DFT results

According to DFT-PBE, InGa2P3 (space group I-4m2) (+4.5% shear strain between [100] and [001]) has a theoretical band-gap energy of 1.12 eV. At the HSE06@PBE level, Ba2PbSn3O9 (space group P4/mmm) (+3.6% shear strain between [100] and [001]) shows a theoretical E_g (direct) of 2.819 eV. At the HSE06@PBE level, hexagonal As2Si3O9 (space group P63/m, No. 176) shows a theoretical E_g (direct) of 6.551 eV. At the DFT-PBEsol level, tetragonal CaTi2S4 (space group I41/amd, No. 141) shows a magnetization M of 0.23 μ_B/atom. At the PBE+D3(BJ) level, InBNP (space group P3m1) (remark: without LO-TO splitting) shows an ω_max(Γ) of 793 cm⁻¹. At the r²SCAN+rVV10 level, Sn2Si6C7Ge (space group P3m1) (+0.8% biaxial strain in the (0001) plane) shows a density of states N(E) averaged over approximately E_F ± 0.4 eV of 0.091 states/eV per atom. According to GFN1-xTB (tight binding), tetragonal GeSi4C5 (space group I-4m2, No. 119) (+2.4% equibiaxial strain in (001)) has a cell volume per atom of 11.8 Å³ per atom. According to MACE-MPA-0 (machine-learned potential), hexagonal TaSiC2 (space group P63mc, No. 186) has an elastic constant C44 of 38.27 GPa. According to DFT-PBEsol, trigonal TiSi2NbC4 (space group P3m1, No. 156) (-2.4% equibiaxial strain in (0001)) has a density of states N(E) averaged over approximately E_F ± 0.2 eV of 0.319 states/eV per atom, an energy relative to the unstrained structure of 18.80 meV per atom and a mean in-plane normal stress in the tension-positive convention of -10.82 GPa. At the PBE+D3(BJ) level, trigonal InBSbAs (space group P3m1, No. 156) shows a density of states N(E) averaged over approximately E_F ± 0.2 eV of 0.045 states/eV per atom. According to DFT-PBE, orthorhombic HfZrO4 (space group Pmmn, No. 59) (ε = +1% along [100], all other strain components zero) has an average nearest-neighbor distance of 2.074 angstrom, a shortest Hf–neighbor distance in the first coordination shell of 2.067 angstrom and a maximum first-shell Hf–neighbour separation r_max of 2.076 angstrom. At the LAK level, orthorhombic CsSrBr3 (space group Pnma, No. 62) shows a cell volume per atom of 38.8 Å³ per atom.